Calculated properties

PBE gives PtAg6CuAl8 in Pmmm a density of states within about 0.4 eV of the Fermi level of 0.335 states/eV per atom.
optB88-vdW gives trigonal PtZrS2Se2 in No. 164 a density of states within about 0.4 eV of the Fermi level of 0.152 states/eV per atom.
LDA (VWN) predicts that orthorhombic lithium iron nitride in No. 72 has a density of states within about 0.4 eV of the Fermi level of 0.425 states/eV per atom, a spin polarisation near the Fermi level of -13.24 % and a largest spin moment on one atom of 0.250 μB.
PBE predicts that TaNbTiVO8 in Cm has a density of states within about 0.4 eV of the Fermi level of 0.370 states/eV per atom, a spin polarisation near the Fermi level of 54.12 % and a largest spin moment on one atom of 1.802 μB.